DFT results

Formula; Case; Functional; Remark; IR intensity per cell with the field normal to the surface [km/mol]
SiO₂(101) (α-cristobalite, 4.9 single silanols/nm²); "band of the antisymmetric N-C stretch of CH3 bonded to N (mixed with the rock of CH3 bonded to N; bend of OH bonded to Si; the lower in wavenumber of 2 such; one mode per cell) at the reacting site after the step O-H* + HfCp(NMe2)3 → O-Hf(C5H5)(NMe2)2* + HNMe2, cell area 1.6 nm²"; rev-vdW-DF2; "not checked against measurements; the product may have lower forms"; 0.9
hydrogen-terminated silicon (110) with one hydrogen atom on every surface atom; band of the symmetric Si-C stretch of CH3 bonded to Si (one mode per cell) at the reacting site after the step Si-H* + SiMe3(NMe2) → Si-SiMe3* + HNMe2, cell area 1.3 nm²; r²SCAN+rVV10; "not checked against measurements; this method's intensities are noisy on Si and Ge, and weak ones by twofold or more; the product may have lower forms"; 4.7